Simulation summary

single-layer AgScP$_{2}$Se$_{6}$ with the CuInP$_{2}$S$_{6}$ structure (dipole-up state, relaxation started from a polar geometry) was studied in r2SCAN+rVV10 (remark: not checked against measurements; it has no polar well), where its shortest Ag-Se distance (Ag with 6 neighbors) equals 2.89 Å, its longest Ag-Se distance (Ag with 6 neighbors) equals 2.90 Å and its Sc-Se distance (Sc with 6 neighbors) equals 2.72 Å.